First-principles data

amorphous In-Ga-O with In:Ga = 1:2, O atom (bonded to 1 In and 2 Ga at 1.81 to 2.20 Å) (the higher in coupling of 2 such), undefected host, quenched structure no. 6
functional: r2SCAN with semicore states
remark: such values missed their lab check; a learned potential made the glass
¹⁷O quadrupole coupling constant (C_Q): 6.53 MHz

amorphous In-Ga-Zn-O (In:Ga:Zn = 1:4:1), O atom (bonded to 1 In and 2 Ga; 3.22 Å from the defect) at an O vacancy (charge 0; the missing O was bonded to 3 In and 1 Ga; nearest metals Ga at 1.6 Å, In at 1.8 Å, In at 2.6 Å, In at 2.7 Å and Ga at 3.2 Å)
functional: r²SCAN
remark: such values missed their lab check; a learned potential made the glass
¹⁷O quadrupole coupling constant (C_Q): 3.80 MHz
asymmetry η<sub>Q</sub> of the quadrupole coupling tensor: 0.63

amorphous In-Ga-Zn-O (In:Ga:Zn = 1:3:6), O atom (bonded to 4 Zn; 3.01 Å from the defect) at an O vacancy with one H 2.3 Å away (charge -1; as H on metal; the missing O was bonded to 1 Ga and 3 Zn; the metals nearest to the vacant site are Ga at 1.5 Å, Zn at 1.7 Å, Zn at 1.7 Å, Zn at 2.6 Å and In at 3.4 Å)
functional: r²SCAN
remark: such values missed their lab check; a learned potential made the glass; metals trap two of the electrons, and in HSE06 such forms are almost never as stable as charge +1
¹⁷O quadrupole coupling constant (C_Q): -1.45 MHz
asymmetry η<sub>Q</sub> of the quadrupole coupling tensor: 0.37

a-InGaZnO<sub>4</sub>, O atom (bonded to 1 In, 1 Ga and 1 Zn; to 1 In, 1 Ga and 2 Zn without the defect; 2.33 Å from the defect) at an O vacancy with one H 2.3 Å away (charge -1; as H on metal; the missing O was bonded to 3 In and 1 Ga; the metals nearest to the vacant site are In at 1.9 Å, In at 1.9 Å, Ga at 2.1 Å, In at 2.6 Å and Ga at 3.6 Å)
functional: HSE06 on r2SCAN geometries
remark: such values missed their lab check; a learned potential made the glass; it may ionize in a larger cell; metals trap two of the electrons, and in HSE06 such forms are almost never as stable as charge +1
¹⁷O quadrupole coupling constant (C_Q): 4.60 MHz

amorphous Ga-Zn-O with Ga:Zn = 1:2, O atom (bonded to 1 Ga and 3 Zn at 1.85 to 2.12 Å), undefected host, quenched structure no. 6
functional: r2SCAN with semicore states
remark: such values missed their lab check; a learned potential made the glass
¹⁷O quadrupole coupling constant (C_Q): 3.18 MHz

amorphous In-Ga-Zn-O (In:Ga:Zn = 3:1:1), O atom (bonded to 1 In, 1 Ga and 2 Zn at 1.85 to 2.24 Å), undefected host, quenched structure no. 5
functional: LAK on r2SCAN geometries
remark: such values missed their lab check; a learned potential made the glass
¹⁷O quadrupole coupling constant (C_Q): -2.46 MHz

amorphous In-Ga-O with In:Ga = 2:1, O atom (bonded to 3 In; 3.84 Å from the defect) at an O vacancy (charge 0; the missing O was bonded to 2 In and 1 Ga; nearest metals Ga at 1.6 Å, In at 1.9 Å, In at 2.6 Å, Ga at 3.1 Å and In at 3.6 Å)
functional: LAK on r2SCAN geometries
remark: such values missed their lab check; a learned potential made the glass
¹⁷O quadrupole coupling constant (C_Q): 6.31 MHz

amorphous In-Ga oxide (In:Ga = 1:5), O atom (bonded to 4 Ga; 3.61 Å from the defect) at an O vacancy holding two H (charge 0; as two H on metals; the missing O was bonded to 3 Ga; nearest metals Ga at 1.9 Å, Ga at 1.9 Å, Ga at 2.1 Å, Ga at 3.1 Å and Ga at 3.6 Å)
functional: r²SCAN
remark: such values missed their lab check; a learned potential made the glass
¹⁷O quadrupole coupling constant (C_Q): -3.14 MHz
asymmetry η<sub>Q</sub> of the quadrupole coupling tensor: 0.49

amorphous Ga-Zn-O with Ga:Zn = 5:1, O atom (bonded to 2 Ga and 1 Zn; 2.94 Å from the defect) at an O vacancy holding two H (charge +2; as one H on metal and a hydroxyl; the missing O was bonded to 3 Ga; nearest metals Ga at 1.9 Å, Ga at 2.0 Å, Ga at 2.1 Å, Zn at 3.0 Å and Ga at 3.1 Å)
functional: LAK on r2SCAN geometries
remark: such values missed their lab check; a learned potential made the glass
¹⁷O quadrupole coupling constant (C_Q): 5.44 MHz

amorphous In-Ga-Zn-O (In:Ga:Zn = 10:1:1), O atom (bonded to 4 In; 2.66 Å from the defect) (the higher in coupling of 2 such) at an O vacancy with one H 3.1 Å away (charge -1; as H on metal; the missing O was bonded to 4 In; the metals nearest to the vacant site are In at 1.7 Å, In at 1.9 Å, In at 2.2 Å, In at 3.1 Å and In at 3.7 Å)
functional: LAK on r2SCAN geometries
remark: such values missed their lab check; a learned potential made the glass; it may ionize in a larger cell; metals trap two of the electrons, and in HSE06 such forms are almost never as stable as charge +1
¹⁷O quadrupole coupling constant (C_Q): 2.48 MHz

amorphous In-Ga oxide (In:Ga = 3:1), O atom (bonded to 4 In; 3.95 Å from the defect) at an O vacancy holding two H (charge +2; as one H on metal and a hydroxyl; the missing O was bonded to 2 In and 2 Ga; nearest metals Ga at 1.8 Å, In at 2.4 Å, Ga at 2.4 Å, In at 2.4 Å and Ga at 3.4 Å)
functional: r²SCAN
remark: such values missed their lab check; a learned potential made the glass
¹⁷O quadrupole coupling constant (C_Q): -2.35 MHz
asymmetry η<sub>Q</sub> of the quadrupole coupling tensor: 0.09

amorphous In-Zn-O with In:Zn = 1:2, O atom (bonded to 1 In and 3 Zn; 3.07 Å from the defect) at an O vacancy (charge +2; the missing O was bonded to 2 In and 2 Zn; nearest metals In at 2.4 Å, Zn at 2.5 Å, Zn at 2.7 Å, In at 2.8 Å and Zn at 2.9 Å)
functional: r²SCAN
remark: such values missed their lab check; a learned potential made the glass; includes a lasting rearrangement of the glass
¹⁷O quadrupole coupling constant (C_Q): -1.48 MHz
asymmetry η<sub>Q</sub> of the quadrupole coupling tensor: 0.55

amorphous Ga-Zn-O with Ga:Zn = 1:5, O atom (bonded to 2 Ga and 2 Zn; 3.13 Å from the defect) at interstitial H (charge -1; as H on metal; nearest metals Zn at 1.6 Å, Ga at 2.6 Å, Zn at 2.7 Å, Zn at 3.0 Å and Ga at 3.0 Å)
functional: LAK on r2SCAN geometries
remark: such values missed their lab check; a learned potential made the glass; usually not the lowest form at this charge; includes a lasting rearrangement of the glass
¹⁷O quadrupole coupling constant (C_Q): -1.92 MHz

amorphous Ga-Zn oxide (Ga:Zn = 2:1), O atom (bonded to 2 Ga and 1 Zn; 3.19 Å from the defect) at interstitial H (charge +1; as a hydroxyl; nearest metals Ga at 2.4 Å, Zn at 2.5 Å, Ga at 2.5 Å, Ga at 2.6 Å and Zn at 3.3 Å)
functional: HSE06 on r2SCAN geometries
remark: such values missed their lab check; a learned potential made the glass
¹⁷O quadrupole coupling constant (C_Q): 5.45 MHz

a-Ga<sub>2</sub>O<sub>3</sub>, O atom (bonded to 3 Ga; 3.66 Å from the defect) at an O vacancy (charge +2; the missing O was bonded to 3 Ga; nearest metals Ga at 1.9 Å, Ga at 2.2 Å, Ga at 2.9 Å, Ga at 3.0 Å and Ga at 3.2 Å)
functional: LAK on r2SCAN geometries
remark: such values missed their lab check; a learned potential made the glass; includes a lasting rearrangement of the glass
¹⁷O quadrupole coupling constant (C_Q): 4.70 MHz

amorphous In-Ga-Zn-O (In:Ga:Zn = 3:2:1), O atom (bonded to 1 In, 1 Ga and 1 Zn at 1.84 to 2.05 Å), undefected host, quenched structure no. 6
functional: LAK on r2SCAN geometries
remark: such values missed their lab check; a learned potential made the glass
¹⁷O quadrupole coupling constant (C_Q): 4.94 MHz